Calculated properties

Crystal & Space group & System & Method & Result \\
\hline
Mg2 Rh1 Si2 & C2/m & - & r²SCAN & formation enthalpy -0.5 eV atom⁻¹ \\
Pb2 Pt3 Sb1 & Cmcm & - & r²SCAN & formation enthalpy -0.4 eV atom⁻¹ \\
Ba6 Bi1 Ge1 Pt1 & P$\bar{6}$ & (0001) face & r²SCAN & surface energy per unit area 0.4 J/m2 \\
GaAlSe3 & R3m & - & r2SCAN+rVV10 & formation enthalpy -0.8 eV atom⁻¹ \\